GaN(10-10), with one NH2 on each top Ga and one H on each top N, after replacing 1.0 NH2 per nm² by F, 0.99 nm² cell
functional: r²SCAN+rVV10
remark: from a provisional projection
initial-state average ICOHP of the back bonds to N left unbroken, for surface Ga that gains 1 added F neighbors: -5.46 eV
ICOHP_avg,after of retained Ga–N back bonds for surface Ga coordinated by 1 added F: -5.80 eV